1. amorphous-phase InGaZnO4, O atom (neighbours Zn at 1.89 Å (which has 4 O), Ga at 1.97 Å (4 O), In at 2.37 Å (6 O), In at 2.37 Å (6 O); 1.89 Å from the defect) at an O vacancy (charge 0; the missing O was bonded to 1 In and 2 Ga; nearest metals Ga at 1.6 Å, Ga at 1.8 Å, In at 2.3 Å, Zn at 2.9 Å and Zn at 3.0 Å): LAK on r²SCAN geometries (remark: such values missed their lab check; a learned potential made the glass) electric quadrupole coupling constant C_Q of the O-17 nucleus -2.27 MHz, quadrupolar asymmetry parameter η_Q 0.70